Calculated properties

1. an isolated pair of neutral Ne and Cd atoms, lowest electronic state found, classical scattering by the repulsive part of the potential, by centre-of-mass energy: scalar-relativistic ωB97M-V (remark: not checked against measurements) transport cross section at 100 eV 3.44 Å², transport cross section at 300 eV 1.99 Å², transport cross section at 1000 eV 0.979 Å², transport cross section at 3000 eV 0.459 Å²